## W4S5Se3 in Pm, no. 6, Pm configuration, 54% heteroatomic pairs
PET-OMAD-S+D3(BJ) (machine-learned potential) results
total energy with respect to the Pm configuration with 25% unlike-atom pairs: -0.291 meV atom⁻¹